Simulation summary

compound, symmetry, method, result
CoPd5Si3, #119, GGA-PBEsol, volume 14 Å³ per atom
Cs2LaYO4, #10, r²SCAN, hole effective mass (harmonic mean over directions) 1.106 m₀; median ħω of optical transitions 9.400 eV